Computed values

With r²SCAN+rVV10, we obtain for a surface Co atom (bonded to 6 Si, and to O and W of the adsorbate; 0.5 Å below the adsorbate-free surface's top heavy atom) beside reacted WOCl4 (split into Cl2OW (on Co and Si), Cl (on Si) and Cl (on Co and Si)) on uncovered (111) face of CoSi2 with a terminal silicon–cobalt–silicon trilayer (adsorption density 0.91 nm⁻²) (remark: other products may be lower) a shortest bond length Co-Si of 2.32 Å, a longest bond length Co-Si of 2.40 Å, a bond length Co-O (to the adsorbate) of 1.98 Å and a bond length Co-W (to the adsorbate) of 2.58 Å.